At the transition-state theory on rev-vdW-DF2//r²SCAN+rVV10 level, the reaction BuSH → SBu* + H* (by S-H scission; BuSH = butanethiol) on Cu₂O(100) model of the Cu native oxide, with 5.6 bridging OH sites per nm² (cell footprint 1.43 nm², gas pressure set to 10 Pa) (remark: this method missed its lab check on sticking probabilities; with estimated vibrations) shows a log10 of the forward rate constant from the adsorbed state (s⁻¹) at 250 °C of 7.0.

At the PBEsol ΔSCF on r²SCAN+rVV10 geometries level, a surface O atom (bonded to H and 3 Mo; donating an H bond to O; 0.2 Å above the adsorbate-free surface's top heavy atom) beside reacted MeSO3H (split into CH3O3S (on Mo) and H (on O)) on Mo(110), with half a layer of O in threefold hollows (2×1) (coverage 0.89 per nm²) (remark: its lab check passed, but had no case like this; other products may be lower) shows an O 1s core-level binding energy relative to E_F (calibrated against one experimental peak) of 532.30 eV.

According to CCSD(T) with measured sublimation enthalpies and rev-vdW-DF2's formation energy of the solid, the reaction Rh(C2H4)2Cp(g) + 2 Al(CH3)3(g) → RhAl(s) + AlCp(g) + 3/2 CH2CHCCH(g) + 2 C2H4(g) + 6 H2(g) has a reaction enthalpy at 298 K of 4.54 eV.

According to optB88-vdW//r²SCAN+rVV10, the reaction [C4H8S]H* + RuO4 → [C4H8S]ORuO2(OH)* at a full inhibitor layer of butanethiol (bound by BuSH → C4H9S* + ½ H2; 5.7 per nm²) on bare Ru(0001) (1.57 nm² cell) (remark: not checked against measurements; the adsorbed precursor is ionized, so this holds only at about one per cell) has an activation energy E_a referenced to the adsorbed state of 1.30 eV.

At the harmonic transition-state theory on rev-vdW-DF2 level, AlF* → Al* + F* on Al-terminated Al₃Ti(110) (remark: this method missed its lab check on barriers) shows a log10 of the forward rate coefficient in s⁻¹ at 200 °C of 5.0, a log10 of the forward rate coefficient in s⁻¹ at 300 °C of 6.3, a log10 of the forward rate coefficient in s⁻¹ at 400 °C of 7.2, a log10 of the backward rate constant in site⁻¹ s⁻¹ at 300 °C and unit coverages of 9.6 and a log10 of the fraction of gas-phase collisions with the surface that lead to reaction at 300 °C of 0.0.

At the r²SCAN+rVV10 level, the reaction Hf(NMe2)4 → C8H23HfN4* + H* (by C-H scission; Hf(NMe2)4 = tetrakis(dimethylamido)hafnium) at a full inhibitor layer of (dimethylamino)trimethylsilane (bound by SiMe3(NMe2) → SiC5H14N* + ½ H2; 2.0 per nm²) on bare W(110) (1.48 nm² cell) (remark: not checked against measurements; an unconfirmed saddle; the inhibitors move aside, over an unknown barrier) shows a transition-state energy referenced to the reactants at infinite separation of 0.17 eV, an activation energy E_a referenced to the adsorbed state of 0.87 eV and an E_TS(inhibited) − E_TS(uninhibited), each at its best site of 3.79 eV.

According to r²SCAN+rVV10, the reaction O-[C5H13O2Si]* + Mo(NtBu)2(NMe2)2 → O-Mo(NtBu)2(NMe2)* + [C5H13O2Si]NMe2 (Mo(NtBu)2(NMe2)2 = bis(tert-butylimido)bis(dimethylamido)molybdenum) at a full inhibitor layer of trimethoxy(propyl)silane (bound by Si(nPr)(OMe)3 + H* → SiC5H13O2* + CH4O; 2.8 per nm²), less one molecule per cell, on amorphous SiO₂ with 4.1 OH per 100 Å² of surface (1.45 nm² supercell) (remark: not checked against measurements; an unconfirmed saddle; one patch of a glass that a learned potential made; the slab has a lower form) has a transition-state energy referenced to the reactants at infinite separation of 1.29 eV and an activation energy E_a referenced to the adsorbed state of 2.27 eV.

According to LAK on r²SCAN geometries, an O atom (bonded to 3 Ga; 2.40 Å from the defect) at an O vacancy (charge 0; the missing O was bonded to 3 Ga; nearest metals Ga at 1.4 Å, Ga at 1.6 Å, Ga at 2.3 Å, Ga at 3.4 Å and Zn at 3.4 Å) in amorphous ternary oxide containing gallium and zinc in a mole ratio of 2 to 1 (remark: such values missed their lab check; a learned potential made the glass) has an electric quadrupole coupling constant C_Q of the O-17 nucleus of 5.18 MHz.

At the r²SCAN on r²SCAN+rVV10 geometries level, one NO molecule in hydrogenated amorphous silicon carbide (a-SiC:H, 42 at.% H, Si₄₀C₄₄H₆₀ cell) (remark: not checked against measurements; the glass is a bond-switching model; the search can miss sites where the gas takes an electron or reacts) shows a ΔE_sol (free gas → lowest-energy site, negative if exothermic, median over 5 cells) of 0.02 eV.

At the r²SCAN level, the 11 non-hydroxyl O atoms (those within 4 Å of the defect) at interstitial H (charge -1; as a hydroxyl; nearest metals In at 2.6 Å, Zn at 2.7 Å, In at 2.7 Å, In at 2.7 Å and Zn at 2.8 Å) in amorphous ternary oxide containing indium and zinc in a mole ratio of 2 to 1 (remark: not checked against measurements; a learned potential made the glass; it may ionize in a larger cell; metals trap two of the electrons, and in HSE06 such forms are almost never as stable as charge +1; without the cell's charged background, about 0.2 eV higher per unit of positive charge) shows a mean initial-state ΔE_B(O 1s) relative to the same atoms with no defect of -0.07 eV.

At the ωB97X-D3(BJ) level, gaseous HfCp2Me⁻ (singlet, anion of: bis(cyclopentadienyl)(methyl)hafnium) (remark: more diffuse functions might bind the anion more) shows a distance from the Hf centre to the nearest ligand C atom of 2.328 Å, a maximum centre-to-ligand Hf–C distance of 2.550 Å, a C–Hf–Cg angle (Cg = Cp ring centroid) of 110 degrees and a centroid–Hf–centroid angle of the Cp rings of 140 degrees.

At the ωB97M-V/C-PCM//B3LYP-D4 level, the aqueous oxidation of the Ge-H bond of GeH(GeH3)2-H (a cluster model of germanium) by HO2⁻ (4 further explicit waters, etchant at 1 mol/L, one-step oxidation) (remark: this method missed its lab check; B3LYP-D4 and ωB97M-V disagree, so the saddle may be misplaced; probably too high, as this functional overestimates saddles with a long O-O bond; ωB97M-V's barriers for Ge and SiGe are far above those from measured etch rates) shows a Gibbs free energy of activation ΔG‡ at 25 °C for the greatest climb from the reactants or any previously reached minimum of 143.7 kJ mol⁻¹ and a per-bond log10 TST rate (rate in s⁻¹) for 1 M etchant at T = 25 °C of -12.4.

At the ωB97M-V//r²SCAN+rVV10 level, iPrOH adsorbed on amorphous Si2N2O with 1.7 NH2, 3.4 OH and 3.4 NH per nm² (not dissociated, surface concentration 0.85E14 cm-2) (remark: not checked against measurements; one small patch, and a learned potential made the glass; the surface is metastable, as it has a lower form) shows an E_slab+ads − E_slab − E_ads,free of -0.94 eV.

At the r²SCAN level, O migration by the interstitial mechanism in RhSi in Pnma (at the highest saddle for diffusion in three dimensions, O next to 2 Si and 2 Rh) shows a shortest oxygen-silicon distance of 1.80 Å, a shortest oxygen-rhodium distance of 2.04 Å, a separation of the oxygen atom from the closest ideal O-neighboring rhodium lattice site of 1.56 Å and a jump length λ of the oxygen atom of 1.67 Å.

According to HISS, the Sn_In-H complex near the amorphous Al₂O₃/bixbyite In₂O₃(001) interface (at a depth of 3.7 Å from interface 1 in bixbyite In₂O₃) (remark: one site in one model; not checked against measurements) has a binding energy E_B of H (free-atom reference, ε_F = E_VBM of cubic bixbyite In₂O₃, positive for exothermic binding) of 5.12 eV, an E_bind(H) (isolated-atom reference, exothermic positive, E_F at midgap of bixbyite In₂O₃) of 3.35 eV and a H binding energy E_b (free-atom reference, positive if bound, E_F at the bixbyite In₂O₃ CBM) of 1.57 eV.

At the r²SCAN+rVV10 level, Si(110), with one H on each top Si atom, after adsorbing 0.8 HF per nm² (1.25 nm² cell) (remark: a rebuilt layer, which a real surface needn't reach; from a provisional projection) shows a mean ICOHP per F–Si bond, added F with 1 Si neighbours of -7.98 eV and an average F–Si ICOBI of added F atoms coordinated to 1 Si of 0.64.